DFT results

* GaAlP2 (I-42d), neutral Al vacancy, 32-atom cell, from the pure elements: PBE+D3(BJ) (remark: doubtful: it includes the strain energy of another functional's geometry) formation energy E_f 4.75 eV
* NiPd (R-3m), (10-11) facet, 7.0 Å thick film: r2SCAN DOS within ~0.2 eV of EF 0.905 states/eV per atom, spin polarization P close to the Fermi level -62.72 %, largest local magnetic moment (spin contribution) 1.037 Bohr magnetons